Crystal  Symmetry  System  Theory  Remark  Result
In3AlAs2Sb2  Pmm2  -  r2SCAN meta-GGA  -  transverse sound velocity v_t of the polycrystalline aggregate 2.295 km s⁻¹; θ_D from the mean sound velocity 244.4 K
CrPtGa  No. 156  -  PBEsol+DMFT  -  maximum dynamically screened moment of a d shell in the paramagnetic state 4.104 μB; largest instantaneous d-electron local moment 4.228 μB
Mg₄Rh₂PtAu  No. 166  -  PET-OMAD-S (machine-learned potential)  -  lowest zone-centre optic mode frequency (negative when imaginary) 76.44 cm^-1
Ru3CoNiSi5  P4mm  at 8 GPa  DFT (PBEsol)  -  atomic volume 11.3 Å^3/atom
Mn₃Pt₄Cu  No. 123  -  HSE03  not the ground state; doubtful: it relaxed to a cell whose proportions differ from the given one's by over 8%  atomic volume 14.9 Å^3/atom
Pd₃Ag₂  No. 123  +2% biaxial strain in the (001) plane  LDA (VWN)  doubtful  DOS within ~0.2 eV of E_F 0.898 states/eV per atom
Sc₂Si₄O₁₁  No. 2  at 1.5 GPa  DFT-LDA  -  calculated bandgap 4.06 eV
Sc₂In₂P₃F₃  No. 5  +3% uniaxial strain along [010], other dimensions held  GW (G₀W₀@PBE)  -  calculated min. direct gap 1.467 eV
Mn₃FeAl₄  No. 123  -1.5% uniaxial strain along [001]  DFT (PBEsol)  -  mean strain normal to the load axis 0.584 %
KAgCl3  C2/c  -  r2SCAN meta-GGA  -  n(589 nm) 1.367; 589 nm extinction coefficient 0.657; n(193 nm) 1.882; 193 nm extinction coefficient 0.222
Re₄S₂Te₃Se₃  No. 6  -  r2SCAN meta-GGA  -  DOS within ~0.4 eV of E_F 0.286 states/eV per atom
TaNb2SiC4  P3m1  P3m1 order with 10% unlike pairs  DFT (PBEsol)  -  atomic volume 13.0 Å^3/atom
SnIBr₂  No. 12  -1% biaxial strain in the (001) plane  GW (G₀W₀@r2SCAN)  -  calculated min. direct gap 4.295 eV
Cd₇HgS₇Se  No. 160  +1% uniaxial strain along [0001]  DFT (PBEsol)  -  atomic volume 25.4 Å^3/atom
HfTi₂Ga₄  No. 71  -  DFT (PBEsol)  -  atomic volume 16.1 Å^3/atom
PbCdSn₂S₄  No. 10  -  PET-OMAD-S (machine-learned potential)  -  Hill-averaged shear modulus G_H 23.01 GPa; polycrystalline Young's modulus (Hill) 61.36 GPa; ν_VRH 0.333; longitudinal wave velocity of the polycrystalline aggregate 3.869 km s⁻¹; transverse sound velocity v_t of the polycrystalline aggregate 1.935 km s⁻¹; θ_D from the mean sound velocity 226.8 K
Ta3Ir4Co  P4/mmm  -  PBEsol+SOC  -  DOS within ~0.2 eV of E_F 0.966 states/eV per atom; largest on-site spin moment 1.827 μB; largest orbital moment magnitude on any atom 0.062 μB
MgCd₃SeTe₃  No. 156  -  M06-SX  -  electron effective mass m* 0.13 m_0
InWN₃  No. 26  -  DFT (PBEsol)  -  atomic volume 12.3 Å^3/atom
Ti₄CdAu  No. 59  -  DFT (PBEsol)  -  atomic volume 17.0 Å^3/atom
CrAl₃  No. 139  -  DFT (PBEsol)  -  atomic volume 14.1 Å^3/atom
La2S2Te  Immm  -  r2SCAN meta-GGA  -  calculated bandgap 2.31 eV
TaSi₇C₃Ge₅  No. 160  -  HSE06 hybrid DFT  -  DOS within ~0.4 eV of E_F 0.114 states/eV per atom
CaRh₂  No. 227  -  DFT-LDA  -  DOS within ~0.2 eV of E_F 1.075 states/eV per atom
HgZn₃S₃Se  No. 156  -  PET-OMAD-S (machine-learned potential)  without LO-TO splitting  top zone-centre optical mode 328 cm^-1
Ti8MgPdZn2  I4/mmm  -  DFT (PBEsol)  -  lowest zone-centre optic mode frequency (negative when imaginary) 50.03 cm^-1
CaS₂ (calcium disulfide)  No. 33  -  r2SCAN+D3(BJ)  -  atomic volume 22.3 Å^3/atom
Rb₄ZnCdSiSn  No. 8  -  r2SCANh  -  calculated min. direct gap 1.035 eV
SiF₄ (tetrafluorosilane)  No. 217  -  r2SCAN+D3(BJ)  -  Hill-averaged shear modulus G_H 4.82 GPa; polycrystalline Young's modulus (Hill) 12.48 GPa; C11 12.11 GPa; C12 9.19 GPa; C44 10.10 GPa
Sr₂LaRuO₆  No. 2  on the lattice of Ba2LaRuO6  DFT (PBEsol)  -  magnetization M 0.30 Bohr magnetons per atom
TaCo₂Ga  No. 123  -  r2SCAN+SOC  -  DOS within ~0.2 eV of E_F 0.384 states/eV per atom; largest on-site spin moment 1.151 μB; largest orbital moment magnitude on any atom 0.042 μB
Zr6FeZn5  Immm  -  r2SCAN meta-GGA  -  DOS within ~0.4 eV of E_F 0.574 states/eV per atom; degree of spin polarisation around E_F 32.90 %; largest on-site spin moment 1.573 μB